Computed values

RhAuSe4 (P2/m)
functional: HSE06
calculated minimum vertical gap between the valence and conduction bands: 1.23 eV
calculated fundamental gap including spin–orbit effects: 0.39 eV
calculated smallest direct gap including spin–orbit coupling (SOC): 1.22 eV

TmDy3S6 (R-3)
functional: HSE06
remark: 4f levels left out
calculated minimum vertical gap between the valence and conduction bands: 3.64 eV